Computed values

DFT-r2SCAN run on Ba3Ti2S7 (No. 139) finished: E_above_hull = 38 meV atom⁻¹, cohesive energy = 5.03 eV/atom, D_calc = 4.17 g/cm^3
r2SCAN+U run on K3LiPu2O9 (P-3m1) finished: E_above_hull = 77 meV atom⁻¹, D_calc = 5.78 g/cm^3